Simulation summary

| formula | symmetry | functional | mean atomic volume [Å³ per atom] |
|---|---|---|---|
| In2AlGaN4 | Cm | GFN1-xTB (tight binding) | 14.8 |